{"compound": "Co native oxide surface model: wurtzite CoO(0001), 5.7 OH/nm², all bridging", "system": "reaction O-H* + Ru(EtCp)2 → O-Ru(EtCp)* + EtCpH (Ru(EtCp)2 = bis(ethylcyclopentadienyl)ruthenium) at a full inhibitor layer of aniline (bound by aniline + OH* → C6H6N* + H2O; 3.6 per nm²), less one molecule per cell,, 1.40 nm² supercell, gas pressure 10 Pa", "method": "transition-state theory on optB88-vdW//r2SCAN+rVV10", "remark": "not checked against measurements; the reference layer relaxed to a lower form; this method nearly closes the oxide's gap; with estimated vibrations", "common logarithm of the net per-site reaction rate in s⁻¹ at 150 °C, competition from other reactions ignored": -23.4, "common logarithm of the net per-site reaction rate in s⁻¹ at 250 °C, competition from other reactions ignored": -18.3, "common logarithm of the net per-site reaction rate in s⁻¹ at 350 °C, competition from other reactions ignored": -15.5}
{"compound": "methylated amorphous SiO₂ with 2.8 × 10¹⁴ Si-CH₃/cm² and 1.4 × 10¹⁴ OH/cm² (SiOCH model)", "system": "reaction O-[C3H9Si]* + RuCpEt(CO)2 → O-Ru(C5H5)(CO)2* + [C3H9Si]Et (RuCpEt(CO)2 = dicarbonyl(cyclopentadienyl)(ethyl)ruthenium) at a full inhibitor layer of (dimethylamino)trimethylsilane (bound by SiMe3(NMe2) + H* → SiC3H9* + C2H7N; 0.7 per nm²), 1.45 nm² supercell, gas pressure 10 Pa", "method": "transition-state theory on optB88-vdW//r2SCAN+rVV10", "remark": "not checked against measurements; a higher saddle may lie on the way; a spectator ligand has slipped on or left its metal; one patch of a glass that a learned potential made; the slab may have a lower form; with estimated vibrations", "common logarithm of the net per-site reaction rate in s⁻¹ at 150 °C, competition from other reactions ignored": -35.1, "common logarithm of the net per-site reaction rate in s⁻¹ at 250 °C, competition from other reactions ignored": -28.7, "common logarithm of the net per-site reaction rate in s⁻¹ at 350 °C, competition from other reactions ignored": -24.4}
{"compound": "bare tungsten(110)", "system": "reaction [C5H14NSi]* + HfCl4 → Cl* + [C5H14NSi]HfCl3* at a full inhibitor layer of (dimethylamino)trimethylsilane (bound by SiMe3(NMe2) → SiC5H14N* + ½ H2; 2.0 per nm²), 1.48 nm² supercell, gas pressure 10 Pa", "method": "transition-state theory on r2SCAN+rVV10", "remark": "not checked against measurements; from a constrained structure, not a true saddle; the top may be a constrained point on the way into the layer; with estimated vibrations", "common logarithm of the net per-site reaction rate in s⁻¹ at 150 °C, competition from other reactions ignored": -3.1, "common logarithm of the net per-site reaction rate in s⁻¹ at 250 °C, competition from other reactions ignored": -2.6, "common logarithm of the net per-site reaction rate in s⁻¹ at 350 °C, competition from other reactions ignored": -2.3}
{"compound": "a-Si₃N₄ with an areal density of 4.3 per nm² for NH₂ and 4.3 per nm² for NH", "system": "reaction N-H* + Ru(cymene)(chd) → N-Ru(chd)(cymene·H)* (Ru(cymene)(chd) = (1,3-cyclohexadiene)(p-cymene)ruthenium), 1.16 nm² supercell, gas pressure 10 Pa", "method": "transition-state theory on ωB97M-V//r2SCAN+rVV10", "remark": "r2SCAN+rVV10 missed its lab check on sticking probabilities; a lower path may exist; crowded by its periodic images; its edge-sharing tetrahedra may be unusually reactive; one patch of a glass that a learned potential made; the product can fall back, so it assumes a further step that takes 1 s; the saddle may be that of another motion; the slab has a lower form; with estimated vibrations", "common logarithm of the net per-site reaction rate in s⁻¹ at 150 °C, competition from other reactions ignored": -22.3, "common logarithm of the net per-site reaction rate in s⁻¹ at 250 °C, competition from other reactions ignored": -20.9, "common logarithm of the net per-site reaction rate in s⁻¹ at 350 °C, competition from other reactions ignored": -19.9, "common logarithm of the net per-site reaction rate in s⁻¹ at 450 °C, competition from other reactions ignored": -19.2}
{"compound": "bare Mo(110)", "system": "reaction [C5H7O2]* + Hf(NMe2)4 → NMe2* + [C5H7O2]Hf(NMe2)3* (Hf(NMe2)4 = tetrakis(dimethylamido)hafnium) at a full inhibitor layer of acetylacetone (enol) (bound by Hacac → C5H7O2* + ½ H2; 3.3 per nm²), 1.54 nm² cell, gas at 10 Pa", "method": "transition-state theory on r2SCAN+rVV10", "remark": "not checked against measurements; a higher saddle may lie on the way; an unconfirmed saddle; the product can fall back, so it assumes a further step that takes 1 s; with estimated vibrations", "common logarithm of the net per-site reaction rate in s⁻¹ at 150 °C, competition from other reactions ignored": -32.7, "common logarithm of the net per-site reaction rate in s⁻¹ at 250 °C, competition from other reactions ignored": -30.1, "common logarithm of the net per-site reaction rate in s⁻¹ at 350 °C, competition from other reactions ignored": -28.3}
{"compound": "amorphous Al2O3 with 7.2 OH per nm²", "system": "reaction AlMe3 → AlMe2* + Me* (AlMe3 = trimethylaluminium) at a full inhibitor layer of acetic acid (bound by AcOH + OH* → C2H3O2* + H2O; 5.4 per nm²), less one molecule per cell,, 1.11 nm² cell, gas at 10 Pa", "method": "transition-state theory on rev-vdW-DF2//r2SCAN+rVV10", "remark": "not checked against measurements; from a constrained structure, not a true saddle; one patch of a glass that a learned potential made; other bonds change too; the product can fall back, so it assumes a further step that takes 1 s; the reference layer relaxed to a lower form; the slab has a lower form; with estimated vibrations", "common logarithm of the net per-site reaction rate in s⁻¹ at 150 °C, competition from other reactions ignored": -22.0, "common logarithm of the net per-site reaction rate in s⁻¹ at 250 °C, competition from other reactions ignored": -20.7, "common logarithm of the net per-site reaction rate in s⁻¹ at 350 °C, competition from other reactions ignored": -19.8}
{"compound": "disordered RuO2 layer on Ru(0001), with 3.8 OH per nm² (a model of ruthenium's native oxide)", "system": "reaction [C2H3O2]* + Ru(tmm)(CO)3 → [C2H3O2]Ru(tmm)(CO)2* + CO (Ru(tmm)(CO)3 = tricarbonyl(trimethylenemethane)ruthenium) at a full inhibitor layer of acetic acid (bound by AcOH + OH* → C2H3O2* + H2O; 3.8 per nm²), less one molecule per cell,, 1.57 nm² cell, gas at 10 Pa", "method": "transition-state theory on r2SCAN+rVV10", "remark": "not checked against measurements; an unconfirmed saddle; one patch of a glass that a learned potential made; the reference layer relaxed to a lower form; with estimated vibrations", "common logarithm of the net per-site reaction rate in s⁻¹ at 150 °C, competition from other reactions ignored": -18.3, "common logarithm of the net per-site reaction rate in s⁻¹ at 250 °C, competition from other reactions ignored": -15.0, "common logarithm of the net per-site reaction rate in s⁻¹ at 350 °C, competition from other reactions ignored": -12.8}
{"compound": "amorphous HfO₂ with 6.7 OH/nm²", "system": "reaction [C6H6N]* + HfCp2Me2 → Me* + [C6H6N]Hf(C5H5)2Me (HfCp2Me2 = bis(cyclopentadienyl)dimethylhafnium) at a full inhibitor layer of aniline (bound by aniline + OH* → C6H6N* + H2O; 4.2 per nm²), 1.19 nm² supercell, gas pressure 10 Pa", "method": "transition-state theory on ωB97M-V//r2SCAN+rVV10", "remark": "not checked against measurements; one patch of a glass that a learned potential made; with estimated vibrations", "common logarithm of the net per-site reaction rate in s⁻¹ at 150 °C, competition from other reactions ignored": -17.9, "common logarithm of the net per-site reaction rate in s⁻¹ at 250 °C, competition from other reactions ignored": -15.0, "common logarithm of the net per-site reaction rate in s⁻¹ at 350 °C, competition from other reactions ignored": -13.0}
{"compound": "bare ruthenium(0001)", "system": "reaction [I]* + Hf(NMe2)4 → NMe2* + [I]Hf(NMe2)3* (Hf(NMe2)4 = tetrakis(dimethylamido)hafnium) at a full inhibitor layer of iodoethane (bound by EtI → C2H4* + I* + ½ H2; 2.5 per nm²), less one molecule per cell,, 1.57 nm² supercell, gas pressure 10 Pa", "method": "transition-state theory on r2SCAN+rVV10", "remark": "not checked against measurements; the product can fall back, so it assumes a further step that takes 1 s; with estimated vibrations", "common logarithm of the net per-site reaction rate in s⁻¹ at 150 °C, competition from other reactions ignored": -6.8, "common logarithm of the net per-site reaction rate in s⁻¹ at 250 °C, competition from other reactions ignored": -9.3, "common logarithm of the net per-site reaction rate in s⁻¹ at 350 °C, competition from other reactions ignored": -11.0}
{"compound": "bare copper(111)", "system": "reaction Ru(dmbd)(CO)3 → Ru(dmbd)(CO)2* + CO* (Ru(dmbd)(CO)3 = tricarbonyl(2,3-dimethylbutadiene)ruthenium) at a full inhibitor layer of butanethiol (bound by BuSH → C4H9S* + ½ H2; 6.1 per nm²), less one molecule per cell,, 1.48 nm² supercell, gas pressure 10 Pa", "method": "transition-state theory on rev-vdW-DF2//r2SCAN+rVV10", "remark": "not checked against measurements; a higher saddle may lie on the way; from a constrained structure, not a true saddle; the inhibitors move aside, over an unknown barrier; the product can fall back, so it assumes a further step that takes 1 s; the top may be a constrained point on the way into the layer; with estimated vibrations", "common logarithm of the net per-site reaction rate in s⁻¹ at 150 °C, competition from other reactions ignored": -33.6, "common logarithm of the net per-site reaction rate in s⁻¹ at 250 °C, competition from other reactions ignored": -28.3, "common logarithm of the net per-site reaction rate in s⁻¹ at 350 °C, competition from other reactions ignored": -26.3}
{"compound": "dimerized Si(100)-(2×1) surface saturated with one H atom per dimer atom", "system": "reaction AsH3 → AsH2* + H* (opening one of the surface's Si-Si bonds), 1.18 nm² supercell, gas pressure 10 Pa", "method": "transition-state theory on optB88-vdW//r2SCAN+rVV10", "remark": "r2SCAN+rVV10 missed its lab check on sticking probabilities", "common logarithm of the net per-site reaction rate in s⁻¹ at 150 °C, competition from other reactions ignored": -16.9, "common logarithm of the net per-site reaction rate in s⁻¹ at 250 °C, competition from other reactions ignored": -13.4, "common logarithm of the net per-site reaction rate in s⁻¹ at 350 °C, competition from other reactions ignored": -11.0, "common logarithm of the net per-site reaction rate in s⁻¹ at 450 °C, competition from other reactions ignored": -9.3}
{"compound": "clean (100) surface of TiN", "system": "reaction [C5H4N]* + Ru(dmbd)(CO)3 → [C5H4N]Ru(dmbd)(CO)2* + CO (Ru(dmbd)(CO)3 = tricarbonyl(2,3-dimethylbutadiene)ruthenium) at a full inhibitor layer of pyridine (bound by pyridine → C5H4N* + ½ H2; 4.5 per nm²), less one molecule per cell,, 1.78 nm² supercell, gas pressure 10 Pa", "method": "transition-state theory on rev-vdW-DF2//r2SCAN+rVV10", "remark": "not checked against measurements; from a constrained structure, not a true saddle; its electronic state is in doubt; the final products' energy is unknown; with estimated vibrations", "common logarithm of the net per-site reaction rate in s⁻¹ at 150 °C, competition from other reactions ignored": -49.4, "common logarithm of the net per-site reaction rate in s⁻¹ at 250 °C, competition from other reactions ignored": -40.5, "common logarithm of the net per-site reaction rate in s⁻¹ at 350 °C, competition from other reactions ignored": -34.4}
{"compound": "Cl/Si₀.₅Ge₀.₅(100)-(2×1) (two Cl per dimer, one on each atom)", "system": "reaction Cl* + Ge2H6 → H* + GeH2(GeH3)Cl, 1.22 nm² supercell, gas pressure 10 Pa", "method": "transition-state theory on HSE06-D3(BJ)//r2SCAN+rVV10", "remark": "r2SCAN+rVV10 missed its lab check on sticking probabilities; a lower path may exist; a lower, reacted state exists; one random arrangement of the alloy", "common logarithm of the net per-site reaction rate in s⁻¹ at 150 °C, competition from other reactions ignored": -12.8, "common logarithm of the net per-site reaction rate in s⁻¹ at 250 °C, competition from other reactions ignored": -10.3, "common logarithm of the net per-site reaction rate in s⁻¹ at 350 °C, competition from other reactions ignored": -8.6, "common logarithm of the net per-site reaction rate in s⁻¹ at 450 °C, competition from other reactions ignored": -7.3}
{"compound": "amorphous MoO3 with 4.1 OH per nm² (a model of molybdenum's native oxide)", "system": "reaction Ru(tmm)(CO)3 → Ru(tmm)(CO)2* + CO (Ru(tmm)(CO)3 = tricarbonyl(trimethylenemethane)ruthenium) at a full inhibitor layer of (dimethylamino)trimethylsilane (bound by SiMe3(NMe2) + H* → SiC3H9* + C2H7N; 2.7 per nm²), less one molecule per cell,, 1.46 nm² cell, gas at 10 Pa", "method": "transition-state theory on r2SCAN+rVV10", "remark": "not checked against measurements; a structure isn't fully relaxed; from a constrained structure, not a true saddle; one patch of a glass that a learned potential made; with estimated vibrations", "common logarithm of the net per-site reaction rate in s⁻¹ at 150 °C, competition from other reactions ignored": -13.2, "common logarithm of the net per-site reaction rate in s⁻¹ at 250 °C, competition from other reactions ignored": -10.8, "common logarithm of the net per-site reaction rate in s⁻¹ at 350 °C, competition from other reactions ignored": -9.0}
{"compound": "amorphous TiO2 with 4.1 OH per nm²", "system": "reaction O-H* + HfCl4 → O-HfCl3* + HCl at a full inhibitor layer of butylphosphonic acid (bound by BuPO3H2 + OH* → PC4H10O3* + H2O; 3.4 per nm²), 1.46 nm² cell, gas at 10 Pa", "method": "transition-state theory on ωB97M-V//r2SCAN+rVV10", "remark": "not checked against measurements; a surface atom is drawn up, over an unknown barrier; from a constrained structure, not a true saddle; one patch of a glass that a learned potential made; other bonds change too; with estimated vibrations", "common logarithm of the net per-site reaction rate in s⁻¹ at 150 °C, competition from other reactions ignored": -28.1, "common logarithm of the net per-site reaction rate in s⁻¹ at 250 °C, competition from other reactions ignored": -20.3, "common logarithm of the net per-site reaction rate in s⁻¹ at 350 °C, competition from other reactions ignored": -15.0}